| formula | symmetry | theory | remark | DOS within ~0.2 eV of EF [states/eV per atom] |
|---|---|---|---|---|
| Bi1 In4 | Cmce | BLYP | doubtful | 0.444 |